First-principles data

When Ca₂Y₂CAs₂ [P-6m2] is calculated with SevenNet-l3i5 (machine-learned potential), the formation energy from the elements is -0.69 eV/atom.

We ran rev-vdW-DF2 on C54 TiGe2 [Fddd] (remark: doubtful: it includes the strain energy of another functional's geometry) and found that its formation energy from the elements is -0.46 eV/atom.